{"compound": "SrO", "system": "slab model of the (10-11) surface, ca. 15 Å thick, outermost oxygen exchanged for selenium", "method": "r2SCAN-L", "VBM depth below vacuum [eV]": 6.3}
{"compound": "Cs2RhF4Cl2", "space_group": "I4/mmm, no. 139", "system": "(100) slab, film thickness 10.4 Å", "method": "HSE03", "VBM depth below vacuum [eV]": 7.3}
{"compound": "La2ScInO6", "space_group": "P2_1/c, no. 14", "system": "(010) slab, film thickness 5.7 Å", "method": "r2SCAN+D3(BJ)-ATM", "remark": "doubtful", "VBM depth below vacuum [eV]": 5.4}
{"compound": "BaOsCoO6", "space_group": "P312, no. 149", "system": "(11-20) slab, film thickness 5.1 Å", "method": "PBEsol", "VBM depth below vacuum [eV]": 5.5}
{"compound": "K3Cl2I", "space_group": "P-3m1", "system": "(11-20) surface, 11.4 Å film", "method": "HSE06", "VBM depth below vacuum [eV]": 5.9}
{"compound": "Mg2RuH6", "space_group": "Fm-3m, no. 225", "system": "(111) slab, film thickness 7.6 Å", "method": "vdW-DF-C09", "VBM depth below vacuum [eV]": 5.3}
{"compound": "TlAt", "space_group": "Fm-3m", "system": "(001) surface, 3.5 Å film", "method": "r2SCAN+rVV10+SOC", "VBM depth below vacuum [eV]": 4.7}
{"compound": "PbSe", "space_group": "P63/mmc", "system": "(11-20) surface, 8.4 Å film", "method": "HSE06", "VBM depth below vacuum [eV]": 4.8}
{"compound": "Ba2SrSeO6", "space_group": "Fm-3m", "system": "(110) surface, 8.8 Å film", "method": "mBEEF", "VBM depth below vacuum [eV]": 5.1}
{"compound": "ZrTeS4", "system": "atomically thin sheet", "method": "LDA", "VBM depth below vacuum [eV]": 6.3}
{"compound": "CaBi2F8", "system": "slab model of the (100) surface, thickness: approx. 8 Å, indexing: ordered cell, substitution: Cl for outermost F", "method": "HISS", "VBM depth below vacuum [eV]": 6.7}
{"compound": "In3Ga3SSe5", "space_group": "Cm, no. 8", "system": "atomically thin sheet, 2 layers thick", "method": "r2SCAN+D3(BJ)", "remark": "doubtful", "VBM depth below vacuum [eV]": 5.8}
{"compound": "WAlN2", "space_group": "P3m1, no. 156", "system": "(11-20) slab, film thickness 6.0 Å", "method": "optB88-vdW", "VBM depth below vacuum [eV]": 4.1}
{"compound": "W2Se3Te", "system": "sheet", "method": "HSE03", "remark": "doubtful", "VBM depth below vacuum [eV]": 5.3}
{"compound": "Pb3Sn2Se2Te3", "space_group": "C2/m", "system": "(100) surface, 19.1 Å film", "method": "HSE06", "VBM depth below vacuum [eV]": 4.4}
{"compound": "La2NBi", "space_group": "P4/nmm, no. 129", "system": "(100) slab, film thickness 4.8 Å", "method": "r2SCAN", "VBM depth below vacuum [eV]": 3.2}
{"compound": "RbSnCl3", "space_group": "P2_1/m, no. 11", "system": "(001) slab, film thickness 7.8 Å", "method": "HISS", "VBM depth below vacuum [eV]": 6.6}
{"compound": "ordered Hf0.75Ti0.25SSe", "system": "tellurium atom occupying a sulfur lattice site (TeS) (site 4 of 4) in a sheet, substituted fraction x = 1/12", "method": "r2SCAN", "VBM depth below vacuum [eV]": 6.0}
{"compound": "Mg3SSe2", "space_group": "Immm", "system": "(100) surface, 7.6 Å film", "method": "HSEsol", "VBM depth below vacuum [eV]": 5.8}
{"compound": "Mo2S2SeTe", "space_group": "C2/m", "system": "sheet, 3 layers", "method": "HSE06+D3", "remark": "doubtful", "VBM depth below vacuum [eV]": 5.0}
{"compound": "In2AlAs3", "space_group": "P6_3mc, no. 186", "system": "(10-10) slab, film thickness 7.3 Å", "method": "r2SCAN", "VBM depth below vacuum [eV]": 5.2}
{"compound": "Tl4InI5", "system": "(010) film, about 10 Å thick", "method": "LDA", "VBM depth below vacuum [eV]": 5.1}
{"compound": "alpha-TeO2", "space_group": "P41212", "system": "(101) surface, 8.1 Å film", "method": "TM", "VBM depth below vacuum [eV]": 6.1}
{"compound": "BPSe4", "space_group": "I-4, no. 82", "system": "(100) slab, film thickness 5.6 Å", "method": "r2SCAN+rVV10", "VBM depth below vacuum [eV]": 5.9}